Calculated properties

At the r²SCAN on HSE06 geometries level, Al on Hf's site next to Si on Hf's site in HfO2 (Pca21) (charge 0, spin 1/2, about C1 symmetry, nucleus: O with 1 Al at 1.89 Å and 2 Hf at 2.07 to 2.20 Å, 2.38 Å from the atom with the most spin) (remark: a lower, rearranged state exists; the electron may be partly the host's own; in a test radical the isotropic part was over 25% off the all-electron value) shows an isotropic hyperfine parameter a for ¹⁷O of -40.1 MHz and a ¹⁷O anisotropic HFCC A<sub>aniso</sub> (A∥ = A<sub>iso</sub> + 2A_aniso) of -31.7 MHz.
According to HISS, a Ga vacancy with added H near the interface of amorphous SiO2 on β-Ga2O3(-201) (2.5 Å into the β-Ga2O3 from interface 1) (remark: one site in one model; includes a wider rearrangement of the stack; not checked against measurements) has a detachment energy of hydrogen as a free atom, with the charge state staying at +1 of 3.20 eV, a detachment energy of hydrogen as a free atom, with the charge state staying at 0 of 4.73 eV, a binding energy (positive if bound) relative to a free H atom (Fermi level at the VBM of β-Ga2O3) of 5.12 eV and a binding energy (positive if bound) relative to a free H atom (Fermi level at mid-gap of β-Ga2O3) of 3.88 eV.
According to r2SCAN, an O vacancy near the interface of Al2SiO5 on GaN(0001) (2.4 Å into the amorphous Al2SiO5 from interface 1, the Ga face, (0001), of GaN against Al2SiO5, total charge +1, reaction: among the atoms of Si-H-Si, a step that breaks O-Al, O-Si, O-Al and Si-H and forms O-H, Al-O and Si-Si) (remark: one path at one site in one model; a more direct path may be much lower; the products have a lower arrangement; only H's modes are counted; not checked against measurements) has a ZPE correction to the forward barrier (H) of -0.085 eV, a ΔZPE of the forward barrier for D of -0.060 eV, a zero-point contribution to the barrier of the back reaction with hydrogen of -0.104 eV, a zero-point energy correction to the reverse barrier for deuterium of -0.074 eV, a ZPE(final state) − ZPE(initial state), H isotope of 0.020 eV and a zero-point energy correction to the reaction energy, with deuterium of 0.014 eV.
At the LC-ωPBE-D3(BJ)/SMD//B3LYP-D4 level, the aqueous cleavage of the W-O bond of WO2(OH)-OWO2OH (a cluster model of WO3) by OH⁻ (3 further explicit waters, etchant at 1 mol/L, hydrolysis) (remark: this method missed its lab check; the change with temperature is unreliable; the vibrations don't confirm a saddle; the metal has fewer neighbors than in many solids, so may react far more easily than its film; the metal may hold too few waters; ωB97M-V's barriers on metals are below measured ones; forms with a further bridge, which can be much lower, were left out) shows a log10 of the reaction rate per bond in 1/s from the Eyring equation at 80 °C with 1 M etchant of 7.4.
According to RPBE, a 4-atom bismuth nucleus on the clean ZrN(100) surface (lowest form found, unreacted with the surface) (remark: the same calculation in r2SCAN+rVV10 missed its lab check) has a per-atom dissociation energy of the supported cluster into isolated adatoms of 0.22 eV, an E<sub>b</sub>/n relative to isolated gas-phase atoms (positive = bound) of 2.41 eV and an energy cost of dividing into two surface-bound clusters with 2 and 2 atoms of 0.94 eV.
According to harmonic transition-state theory on optB88-vdW//rev-vdW-DF2, the elementary step *SiH<sub>2</sub>Br<sub>2</sub> → *SiH<sub>2</sub>Br + *Br on tetragonal-phase MoSi<sub>2</sub>(110) with mixed Mo/Si termination (remark: the same calculation in rev-vdW-DF2 missed its lab check on barriers; it probably has a faster way to split; the saddle is mainly another motion than the bond's breaking) has a log10 k<sub>fwd</sub> (s⁻¹) at 200 °C of 10.0, a log10 k<sub>fwd</sub> (s⁻¹) at 300 °C of 10.4, a log10 k<sub>fwd</sub> (s⁻¹) at 400 °C of 10.7, a log10 of the reverse rate constant in s⁻¹ at 300 °C, per site at unit coverages of 8.0 and a log10 of the reaction probability per incident gas molecule at 300 °C of 0.0.
At the PBEsol ΔSCF on r²SCAN+rVV10 geometries level, a C atom (bonded to 3 H and Si; one of 3 alike) of intact adsorbed SiMe3Cl on non-passivated (11-20) surface of 4H-SiC (coverage 0.93 per nm²) (remark: its lab check passed, but had no case like this; at best metastable, as a reacted form is lower) shows a C 1s core-level binding energy (CLBE, from the surface's pre-adsorption vacuum level, aligned to one measured peak) of 290.16 eV and an E<sub>B</sub>(C 1s) − E<sub>B</sub>(substrate C 1s) of 2.06 eV.
At the CCSD(T)//ωB97X-D3(BJ) level, the gas-phase protolysis Zn(C2H5)2 + (CH3)3CNH2 → Zn((CH3)3CNH)(C2H5) + C2H6 shows a ΔH<sub>rxn</sub> at 298 K of -54.9 kJ mol⁻¹.
According to HSE06, a Si dangling bond backed by C_2O in the interface region of SiO<sub>2</sub> on the 3C-SiC(001) substrate (0.7 Å into the 3C-SiC from interface 1) (remark: one site in one model; this method failed its lab check) has a transition level above valence band of 3C-SiC (+1/0) of 1.45 eV, a transition level below conduction band of 3C-SiC (+1/0) of 0.77 eV, a defect level (+1/0) above E<sub>V</sub> of a-SiO<sub>2</sub> of 3.58 eV and a trap level (+1/0) below E<sub>C</sub> of a-SiO<sub>2</sub> of 3.89 eV.
According to r²SCAN ΔSCF on r²SCAN+rVV10 geometries, a surface Cu atom (bonded to 9 Cu, and to B of the adsorbate; level with the adsorbate-free surface's top heavy atom; one of 2 alike) beside the adsorbed product of the step BCl3 → BCl2* + Cl* on clean Cu(111) (coverage 1.14 per nm²) (remark: its lab check passed, but had no case like this; the product may have lower forms) has a Cu 2p3/2 BE (vs. E<sub>F</sub>, one-point calibration to experiment) of 932.96 eV, an E<sub>B</sub>(Cu 2p3/2) − E<sub>B</sub>(substrate Cu 2p3/2) of 0.16 eV, a Cu 2p3/2 XPS shift due to initial-state effects, measured from the substrate's own peak of 0.19 eV and a Cu 2p3/2 core-level shift from the substrate line (final-state part only) of -0.03 eV.
According to PBEsol on HSE06 geometries, Y on Hf's site in HfZrO4 (Pc) (polar orthorhombic phase, Hf and Zr in alternate (001) planes, charge 0, spin 1/2, about C1 symmetry, nucleus: O with 1 Hf at 2.02 Å, 1 Zr at 2.14 Å and 1 Y at 2.43 Å, 2.36 Å from the atom with the most spin) (remark: a lower, rearranged state exists; the defect's images may have set the spin's place) has an isotropic hyperfine parameter a for ¹⁷O of -22.7 MHz, a ¹⁷O anisotropic HFCC A<sub>aniso</sub> (A∥ = A<sub>iso</sub> + 2A_aniso) of -46.9 MHz, a nuclear quadrupole coupling constant of ¹⁷O of -4.58 MHz and an atomic spin population (Voronoi partitioning) of 0.308 electrons.
According to harmonic transition-state theory on optB88-vdW//rev-vdW-DF2, SiHCl<sub>3</sub>* → SiHCl<sub>2</sub>* + Cl* on Co/Si-terminated CoSi(100) with 3.2 Me-amd per nm² (1.56 nm² cell, Me-amd: N,N'-dimethylacetamidinate) (remark: the same calculation in rev-vdW-DF2 missed its lab check on clean surfaces' barriers; the layer has a lower arrangement that the search missed; the barrier may be too low, as DFT didn't follow the whole path) has a log10 k<sub>fwd</sub> (s⁻¹) at 200 °C of 8.1, a log10 k<sub>fwd</sub> (s⁻¹) at 300 °C of 9.0, a log10 k<sub>fwd</sub> (s⁻¹) at 400 °C of 9.7 and a decadic logarithm of the reactive sticking coefficient at 300 °C in the absence of blocking by the layer of -1.0.
According to rev-vdW-DF2, the reaction AlI3* → AlI2* + I* on Al-terminated γ-TiAl(110) precovered with 8.8 Cl per nm² (1.37 nm² cell) (remark: this method missed its lab check on clean surfaces' barriers; the layer has a lower arrangement that the search missed; the surface itself rearranges; the layer rearranges into a higher form than its reference, and a lower one may exist; the search may have missed a lower arrangement of the layer; may include a further rebuilding of the surface; the layer is metastable; the clean surface's value is doubtful; it binds differently on the clean surface) has a change in transition-state energy from the clean surface, with both energies relative to the gas of 1.56 eV.
At the r²SCAN molecular dynamics level, the recoil ejection of H from the surface of H-modified Mo(110) (1.2 H nm⁻² added to the bare surface) (kick along the outward normal to the H atom, which has 3 H-Mo bonds to the surface and is outermost, 0.84 nm² cell at 0 K, one trajectory after a recoil of 3.258 eV) shows a force pulling the H atom back toward the surface at 2.21 fs of 1.62 eV/Å, a force pulling the H atom back toward the surface at 4.76 fs of 1.91 eV/Å, a force pulling the H atom back toward the surface at 7.48 fs of 1.68 eV/Å, a force pulling the H atom back toward the surface at 12.16 fs of 0.65 eV/Å and a force pulling the H atom back toward the surface at 18.98 fs of 0.27 eV/Å.
At the r²SCAN+rVV10//rev-vdW-DF2 level, the reaction Rh(Me-amd)(CO)2* + H* → Rh(CO)2* + HMe-amd* on Rh(111) precovered with 10.2 H per nm² (1.57 nm² cell, HMe-amd: N,N'-dimethylacetamidine, Me-amd: N,N'-dimethylacetamidinate) (remark: the same calculation in rev-vdW-DF2 missed its lab check on clean surfaces' barriers; the barrier may be far too high, as the path may not begin at the reactant's lowest pose; DFT didn't follow the whole path; the slab's lower magnetic state isn't used; the clean surface's cell may differ in width) shows a change in transition-state energy from the clean surface, with both energies relative to the gas of 0.58 eV.
At the B3LYP-D4/C-PCM level, the Si–O cleavage reaction Si(OSiH<sub>3</sub>)(CH<sub>3</sub>)<sub>2</sub>–OSiH<sub>3</sub> + 2 HF in water (cluster model of low-k OSG) (3 further explicit waters, etchant at 1 mol/L, its parts already together, direct path with no adduct) (remark: this method missed its lab check) shows an increase in Gibbs energy at 25 °C across the pair of points setting the barrier in ωB97M-V of 91.4 kJ mol⁻¹.